We ran HISS on N on Si's site with added H near the interface of nitrided SiO2 on 4H-SiC(11-20) (d = 2.3 Å into 4H-SiC from interface 1) (remark: one site in one model; a metastable level in HSE06; the passivant doesn't stay bonded at the defect; includes a wider rearrangement of the stack; its depth differs with its charge; the same calculation in HSE06 missed its lab check) and found that its (+2/+1) charge transition level above the VBM of 4H-SiC is 1.48 eV and its (+1/0) charge transition level above the VBM of 4H-SiC is 0.87 eV.